Simulation summary

| formula | space group | system | functional | result |
|---|---|---|---|---|
| C15 TmIr2 | - | - | DFT (r2SCAN) | shear modulus 97 GPa; Young's modulus 254 GPa |
| hexagonal UCo6Ge6 | No. 191 | - | DFT (r2SCAN) | shear modulus 89 GPa; Young's modulus 229 GPa |
| tetragonal ordered Mg0.25Zn0.75Te | No. 121 | (102) surface | DFT (r2SCAN) | surface energy 0.33 J/m2 |
| double perovskite Ba2NiMoO6 | No. 225 | (110) surface | r2SCAN+U+rVV10 | ionization energy 5.74 eV |
| tetragonal Hf2Pd2In | No. 127 | (201) surface | DFT (r2SCAN) | surface energy 1.60 J/m2 |
| CuHg8Cd3Te12 | P1 | (111) surface | r2SCAN+rVV10 | surface energy 0.31 J/m2 |
| monoclinic Mn16Rh15AgSi16 | No. 8 | - | DFT (r2SCAN) | bulk modulus 154 GPa |
| monoclinic Mg2Ni3O8 | No. 12 | Co-on-Ni substitution (Co_Ni) | the study of a defect (r2SCAN, against HSE06's band edges) | defect's formation energy in mid-gap, under the growth that favours it 0.16 eV |
| rhombohedral BiScTe3 | No. 160 | start: r²SCAN | G₀W₀@r2SCAN | least direct gap by G0W0 from r2SCAN 1.49 eV; excess of the least direct gap over the band gap by G0W0 from r2SCAN 0.01 eV |
| Sr5MgNb36O96 | C2 | - | DFT (r2SCAN) | energy of formation -2.95 eV/atom |
| LaBi3Te6 | P21/m | - | r2SCAN+rVV10 | energy of formation -0.65 eV/atom |
| arsenopyrite-type RuSbS | - | - | DD-RSH-CAM with spin-orbit coupling | theoretical band gap 1.28 eV |